Simulation summary

Task: estimate the HSE06+rVV10 on r2SCAN+rVV10 geometries result for one Ir atom on free-standing monolayer 1H-WSe2 with a vacancy of one W and three of its Se neighbours (cut from the upper face) (where it lands from above, in a periodic sheet of 77 atoms).
Answer: highest filled level relative to the vacuum (on the atom's side) -5.38 eV and lowest empty level relative to the vacuum (on the atom's side) -4.62 eV

Q: What does HSE06+rVV10 on r2SCAN+rVV10 geometries give for lone Ta atom on a substrate-free pristine hexagonal bilayer SiO2 membrane (where it lands, in a periodic sheet of 84 atoms)?
A: The highest filled level relative to the vacuum (on the atom's side) is -4.35 eV and the lowest empty level relative to the vacuum (on the atom's side) is -2.58 eV.

Task: estimate the r2SCAN+rVV10 result for one bismuth atom on free-standing monolayer 1H-MoS2 with oxygen in place of one sulfur of the upper face (where it lands from above, in a periodic sheet of 81 atoms).
Answer: highest filled level relative to the vacuum (on the atom's side) -5.20 eV and lowest empty level relative to the vacuum (on the atom's side) -4.39 eV

Q: What does r2SCAN+rVV10 give for single Ca atom on freestanding 1H-WSe2 monolayer with an Se divacancy formed by removing the top and bottom Se atoms of one column (where it lands, in a periodic sheet of 79 atoms)?
A: The highest filled level relative to the vacuum (on the atom's side) is -4.19 eV and the lowest empty level relative to the vacuum (on the atom's side) is -3.39 eV.

Task: estimate the HSE06+rVV10 on r2SCAN+rVV10 geometries result for an isolated Co atom on suspended defect-free single-layer 2H-WSe2, strained 2% biaxially in tension (where it lands, in a periodic sheet of 81 atoms).
Answer: highest filled level relative to the vacuum (on the atom's side) -4.45 eV and lowest empty level relative to the vacuum (on the atom's side) -3.73 eV

Q: What does HSE06+rVV10 on r2SCAN+rVV10 geometries give for single Li atom on freestanding monolayer h-BN with one B vacancy (where it lands, in a periodic sheet of 71 atoms)?
A: The highest filled level relative to the vacuum (on the atom's side) is -6.10 eV and the lowest empty level relative to the vacuum (on the atom's side) is -3.83 eV.

Q: What does r2SCAN+rVV10 give for one Na atom on free-standing monolayer 1T-SnS2 with one S vacancy in the upper face (where it lands from above, in a periodic sheet of 47 atoms)?
A: The highest filled level relative to the vacuum (on the atom's side) is -4.98 eV and the lowest empty level relative to the vacuum (on the atom's side) is -4.65 eV.

Task: estimate the r2SCAN+rVV10 result for one Li atom on free-standing monolayer 1H-MoS2 with a vacancy of one Mo and three of its S neighbours (cut from the upper face) (where it lands from above, in a periodic sheet of 77 atoms).
Answer: highest filled level relative to the vacuum (on the atom's side) -4.99 eV and lowest empty level relative to the vacuum (on the atom's side) -4.59 eV